With DFT (r2SCAN), we obtain for Ga₂O₃ [R3̄c, no. 167] (corundum phase, relaxed shear deformation on the (0001) plane in the [21̄1̄0] direction) a distance between the Ga-O neighbours that the load stretches most (at 0% shear strain) of 2.076 Å, a distance between the Ga-O neighbours that the load stretches most (at 1.4% shear strain) of 2.096 Å, a distance between the Ga-O neighbours that the load stretches most (at 3.5% shear strain) of 2.129 Å, a distance between the Ga-O neighbours that the load stretches most (at 7% shear strain) of 2.191 Å, a distance between the Ga-O neighbours that the load stretches most (at 10.5% shear strain) of 2.267 Å and a distance between the Ga-O neighbours that the load stretches most (at 12.2% shear strain) of 2.308 Å.